- In2GaSe3 (Cm, No. 8), two-dimensional crystal, 1 ML: HSE06@PBE theoretical bandgap 2.3 eV
- Co (cobalt), slab cut parallel to the (110) plane, around 8 angstroms thick, outermost cobalt swapped out for copper: DFT (PBE) mean nearest-neighbour distance 2.461 angstrom, separation of the outermost nuclei along the surface normal 6.266 angstrom, dNN between a substituted site and the rest of the film 2.506 angstrom
- Cs2LiInCl6 (Fm-3m, No. 225), O_Cl, O doping level: 16.7%: LAK total magnetization of the cell 1 Bohr magnetons, largest local magnetic moment (spin contribution) 0.724 Bohr magnetons
- proustite silver thioarsenite, P_As, site fraction 1/4: DFT (PBEsol) unit-cell edge length a 10.59 angstrom, c 8.799 angstrom, doped-site bond distance d_avg, averaged over the 3 nearest neighbours 2.157 angstrom, volume change per atom -0.453 %
- NaLaSn2O6 (I-42m, No. 121): DFT (PBEsol) volume 13 A^3/atom
- In2CS (R3m, No. 160), (11-20)-oriented surface, 5.7 Å thick film: DFT (PBEsol) ionization potential 4.8 eV
- LiTaO3 (Cmcm): DFT (PBE) unit-cell edge length a 6.671 angstrom, unit-cell edge length b 7.613 angstrom, c 5.680 angstrom
- ordered Ge0.5Si0.5O2 (Cmmm, No. 65), (0 1 0)-oriented surface, 9.2 Å thick film: PBE0@PBE ionization potential 9.3 eV
- TaWMoSi6 (Fmm2), neutral Si vacancy (next to 3 Mo, 5 Si, 1 Ta and 1 W), 27-atom cell, from the pure elements: BLYP (remark: doubtful: it includes the strain energy of another functional's geometry) energy of formation 1.3 eV
- Al2O3 (aluminum oxide) (R-3, No. 148), (11-20)-oriented surface, 4.8 Å thick film: SevenNet-l3i5+D3(BJ) (machine-learned potential) E_surf 1.8 J/m² [experiment: Al2O3 (phase not stated): mean surface energy = 0.905 J/m² (face)]
- 2H-aluminum phosphide: DFT (PBE) unit-cell edge length a 3.886 angstrom, c 6.380 angstrom, theoretical density 2.307 g/cm³, mean nearest-neighbour distance 2.381 angstrom, shortest interatomic contact 2.381 angstrom [experiment: AlP (cubic, F-43m): density = 2.4 g/cm³ (300 K)]
- CoNi2S4 (Fddd, No. 70), Bi_Co, site fraction 1/4: optB88-vdW (remark: doubtful: it includes the strain energy of another functional's geometry) energy of substitution 2.6 eV